Calculated properties

vdW-DF predicts that HfSn3Se8 (P2/m) (remark: doubtful: it includes the strain energy of another functional's geometry) has a heat of formation of -0.5 eV atom⁻¹.
DFT-PBEsol predicts that monoclinic C2N2S2Sr (C2/c, #15) has a heat of formation of -0.5 eV atom⁻¹.
DFT (r2SCAN) gives tetragonal O4PdTlY (I4mm, #107) (remark: doubtful: it includes the strain energy of another functional's geometry) a heat of formation of -1.7 eV atom⁻¹.
DFT (LDA) predicts that trigonal ordered Sn0.25Si0.75C (P3m1, #156) has a heat of formation of 0.1 eV atom⁻¹.
DFT (r2SCAN) gives monoclinic CoNi4Pt3Si8 (Pm, #6) (remark: doubtful: it includes the strain energy of another functional's geometry) a heat of formation of -0.5 eV atom⁻¹.
MACE-MPA-0 (machine-learned potential) gives hexagonal Ag3LaMn2 (P6/mmm, #191) a heat of formation of 0.1 eV atom⁻¹.
DFT-PBE predicts that cubic ordered MgS0.5Se0.5 (F-43m, #216) has a heat of formation of -1.3 eV atom⁻¹.
r²SCAN+rVV10 gives NbTaO4 (Pmn21) (remark: doubtful: it includes the strain energy of another functional's geometry) a heat of formation of -2.9 eV atom⁻¹.
optB88-vdW predicts that NiAs-type molybdenum mononitride (P6_3/mmc, #194) has a heat of formation of -0.4 eV atom⁻¹. As measured, MoN (phase not stated) has a formation enthalpy of -70 kJ/mol.
AM05 predicts that tetragonal CuFeH6K2 (P4/mmm, #123) has a heat of formation of 0.1 eV atom⁻¹.
DFT (LDA) gives wurtzite indium nitride a heat of formation of -0.2 eV atom⁻¹. Experiment gives it a formation enthalpy of -21 kJ/mol (wurtzite, 298 K).
MACE-MPA-0 (machine-learned potential) predicts that tetragonal PdPt3Si4 (I4mm, #107) has a heat of formation of -0.6 eV atom⁻¹.
DFT-PBEsol predicts that orthorhombic ordered Pt5TlAs0.5P0.5 (Pmmm, #47) has a heat of formation of -0.2 eV atom⁻¹.
PBE+U gives Re6Pb2MnO18 (R-3m) a heat of formation of -1.9 eV atom⁻¹.
DFT (r2SCAN) gives GeSiO4 (I41md) (remark: doubtful: it includes the strain energy of another functional's geometry) a heat of formation of -2.4 eV atom⁻¹.
DFT-PBE predicts that SrMgOS (R3m) has a heat of formation of -2.1 eV atom⁻¹.
SevenNet-l3i5 (machine-learned potential) gives cubic AuO6Pb2Ta (Fm-3m, #225) a heat of formation of -1.3 eV atom⁻¹.
DFT-PBE predicts that tetragonal AlFeLa2O6 (P4/mmm, #123) has a heat of formation of -2.8 eV atom⁻¹.
LAK predicts that monoclinic CGe6Sn (Pm, #6) (remark: doubtful: it includes the strain energy of another functional's geometry) has a heat of formation of 0.4 eV atom⁻¹.
MACE-MPA-0 (machine-learned potential) gives monoclinic Li3Se2TaTe2 (Cc, #9) a heat of formation of -0.9 eV atom⁻¹.
DFT (LDA) gives trigonal Bi2S3Sb (P3m1, #156) a heat of formation of -0.3 eV atom⁻¹.
PET-MAD-S 1.6 (machine-learned potential) gives monoclinic ordered Sc0.5In0.5N (C2/m, #12) a heat of formation of -1.1 eV atom⁻¹.
DFT (LDA) predicts that rhombohedral Mo3Nb3W (R3m, #160) (remark: doubtful: it includes the strain energy of another functional's geometry) has a heat of formation of 0.3 eV atom⁻¹.
DFT-PBEsol predicts that orthorhombic NbO4Sb (Cmmm, #65) has a heat of formation of -2.0 eV atom⁻¹.
DFT-PBE predicts that InYAl2N4 (Pm) has a heat of formation of -0.9 eV atom⁻¹.
SevenNet-0 (machine-learned potential) predicts that monoclinic Ge2NiRu (P2_1, #4) has a heat of formation of -0.3 eV atom⁻¹.
PET-MAD-S 1.6 (machine-learned potential) gives LuGaN2 (R-3m) a heat of formation of -1.1 eV atom⁻¹.
SCAN predicts that trigonal BiGe2O5Sc (P3m1, #156) (remark: doubtful: it includes the strain energy of another functional's geometry) has a heat of formation of -1.6 eV atom⁻¹.
DFT-PBEsol predicts that monoclinic BiPbZn2 (Pm, #6) has a heat of formation of 0.2 eV atom⁻¹.
DFT-PBE predicts that trigonal ordered Mg0.5Zn0.5O (P3m1, #156) has a heat of formation of -2.0 eV atom⁻¹.
PBE+U gives orthorhombic CoMgMn4O8 (F222, #22) a heat of formation of -2.1 eV atom⁻¹.
PET-OMat-S (machine-learned potential) gives trigonal AlGaInP3 (P3m1, #156) a heat of formation of -0.4 eV atom⁻¹.